| Crystal | Symmetry | Case | Functional | Remark | Result |
|---|---|---|---|---|---|
| the aqueous cleavage of the Si-O bond of Si(OSiH3)3-OH (a cluster model of SiO2) by HCl | - | 3 further explicit waters, etchant at 1 mol/L, its parts already together, direct path with no adduct | r2SCAN-D4/SMD//B3LYP-D4 | this method missed its lab check | free energy of the pre-reaction complex with respect to the isolated reactants at 25 °C 19.0 kJ/mol; ΔG‡ relative to separated reactants (Si–Cl forming, Si–O breaking, 2 H transfers, 25 °C) 88.9 kJ/mol; ΔGPC relative to isolated reactants (T = 25 °C) 64.8 kJ/mol |
| anatase TiO2 | I41/amd | Sb on Ti's site, charge +1, atom: O with 1 Sb at 1.98 Å and 2 Ti at 2.01 Å, 2.0 Å from the defect | r2SCAN ΔSCF | such values missed their lab check | O 1s core-electron binding energy shift (ΔCEBE) relative to the pristine lattice 0.45 eV; O 1s BE shift due to initial-state effects, relative to the perfect lattice 0.26 eV; final-state relaxation contribution to the O 1s BE shift from the perfect-lattice value 0.19 eV |